Computed values

alpha-Ti [P63/mmc]
functional: PBEsol
remark: without LO-TO splitting
highest-frequency Γ mode without LO–TO splitting: 196 cm-1

AlMoCo6 [P-6m2]
functional: EAM (force field)
remark: without LO-TO splitting
highest-frequency Γ mode without LO–TO splitting: 318 cm-1

L12 ScIr3
functional: r2SCAN
remark: without LO-TO splitting
highest-frequency Γ mode without LO–TO splitting: 261 cm-1

ilmenite-type MgSnO3 [R-3]
functional: PBEsol
remark: without LO-TO splitting
highest-frequency Γ mode without LO–TO splitting: 615 cm-1